First-principles data

We ran rev-vdW-DF2 with spin-orbit coupling on the SnSe2 monolayer supported on a polar α-In2Se3-like Al2Se3 monolayer (1×1/1×1 interface, polar sheet strained to commensurability, its P toward SnSe2, contact on its CN = 4 side) (remark: not checked against measurements; rough, as the gap is nearly or fully closed) and found that its valence band discontinuity (Ev of SnSe2 minus Ev of the polar layer) is -0.675 eV, its valence band maximum of SnSe2 relative to the vacuum level below the polar layer is -7.418 eV, its E_CBM(SnSe2) − E_CBM(polar layer) is -1.754 eV and its conduction band minimum of SnSe2 relative to the vacuum level below the polar layer is -6.738 eV.